Calculated properties

crystal, symmetry, functional, mean intraband plasma frequency [eV]
Ba2RhCu, "P6_3/mmc, #194", "r2SCAN+rVV10, from the Fermi surface", 2.04
Tb2ZrAl9, "P4/mmm, #123", "r2SCAN, from the Fermi surface", 5.26